* C₁₂H₈Br₂MnN₄ [Pnnm]: HSE ion-clamped dielectric constant 2.82, refractive index 1.68, optical birefringence 0.240, below-bandgap Fresnel reflectance 0.064, electronic polarizability 32.2 Å³ per formula unit
* ZrTi2O6 [Cm]: r²SCAN ion-clamped dielectric constant 5.39, ε_ionic 29.0, refractive index 2.32, optical birefringence 0.114, below-bandgap Fresnel reflectance 0.158, electronic polarizability 14.8 Å³ per formula unit
* lithium selenate [R3̄]: r²SCAN ion-clamped dielectric constant 2.44, ε_ionic 2.46, refractive index 1.56, optical birefringence 0.008, below-bandgap Fresnel reflectance 0.048, electronic polarizability 6.74 Å³ per formula unit
* NaGdCoWO6 [P21]: HSE ion-clamped dielectric constant 4.35, refractive index 2.09, optical birefringence 0.064, below-bandgap Fresnel reflectance 0.124, electronic polarizability 14.7 Å³ per formula unit
* Sc3TiO6 [P-1]: HSE ion-clamped dielectric constant 4.15, refractive index 2.04, optical birefringence 0.018, below-bandgap Fresnel reflectance 0.117, electronic polarizability 14.3 Å³ per formula unit
* pyrite-type zinc diselenide: r²SCAN ion-clamped dielectric constant 10.2, ε_ionic 10.7, refractive index 3.20, optical birefringence 0.000, below-bandgap Fresnel reflectance 0.274, electronic polarizability 11.3 Å³ per formula unit
* K1 Li1 Te1 [P4/nmm]: HSE ion-clamped dielectric constant 4.15, refractive index 2.04, optical birefringence 0.072, below-bandgap Fresnel reflectance 0.117, electronic polarizability 10.8 Å³ per formula unit
* F6 Gd1 K3 [P2₁/c]: HSE ion-clamped dielectric constant 1.92, refractive index 1.38, optical birefringence 0.008, below-bandgap Fresnel reflectance 0.026, electronic polarizability 10.5 Å³ per formula unit
* tetragonal Sr₂ZnMoO₆: r²SCAN ion-clamped dielectric constant 4.83, ε_ionic 29.6, refractive index 2.20, optical birefringence 0.001, below-bandgap Fresnel reflectance 0.140, electronic polarizability 16.6 Å³ per formula unit
* Ag2 Si1 Sn1 Te4 [Fmm2]: HSE ion-clamped dielectric constant 11.6, refractive index 3.40, optical birefringence 1.206, below-bandgap Fresnel reflectance 0.298, electronic polarizability 46.3 Å³ per formula unit
* stannite CZTS: r²SCAN ion-clamped dielectric constant 9.41, ε_ionic 2.62, refractive index 3.07, optical birefringence 0.112, below-bandgap Fresnel reflectance 0.258, electronic polarizability 27.9 Å³ per formula unit; vs experiment: Cu2ZnSnS4 (I-4): electronic permittivity = 6.95 (Sellmeier extrapolation to infinite wavelength, spectroscopic ellipsometry), refractive index = 2.694 (at 1549.8 nm, 300 K, spectroscopic ellipsometry)
* B1 Ba1 F2 Ga1 O3 [P6₃/m]: HSE ion-clamped dielectric constant 2.74, refractive index 1.65, optical birefringence 0.055, below-bandgap Fresnel reflectance 0.061, electronic polarizability 8.70 Å³ per formula unit